* Sc₅Bi₃S [P6₃/mcm]: DFT (r2SCAN) magnetic polarization J 0.070 T, spin polarization of the density of states at the Fermi level -18 %
* MnSc3Hf3N8 [R-3m]: DFT (r2SCAN) (remark: metallic, and in good metals electrons carry most of the heat) Pugh's ratio B/G 1.36, vl 7.50 km/s, shear-wave speed cs 4.57 km/s, average sound velocity 5.05 km/s, Debye temperature (ΘD) 662 K, theoretical minimum κL 1.8 W m⁻¹ K⁻¹
* Rb₂ScPu₃O₁₂ [C2]: DFT (r2SCAN) total spin magnetization with SOC 4.73 μB per formula unit
* Cd₂ZrF₈·6H₂O [C2/c]: r²SCAN+rVV10 per-atom electron population of the occupied Cd(4d) states 10, occupied Cd 4d band center relative to the valence band maximum -5.13 eV, per-atom electron population of the occupied Zr(4d) states 1.5, occupied Zr 4d band center relative to the valence band maximum -3.51 eV, per-atom electron population of the occupied O(2p) states 5.1, occupied O 2p band center relative to the valence band maximum -3.25 eV
* Y10NiSi5 [Fmm2]: DFT (r2SCAN) atomic volume 24.1 A^3/atom
* MoF₄ (molybdenum tetrafluoride) [P1]: r²SCAN+U+rVV10 NN Mo–F separation 1.85 Å
* K₃ZnH₅ [I4/mcm]: DFT (r2SCAN) electron effective mass in the ab plane 1.1 m0, c-axis electron effective mass 0.53 m0
* NaMn(SO₄)₂ [P-1]: r²SCAN+U magnetic moment at the Mn site 3.38 μB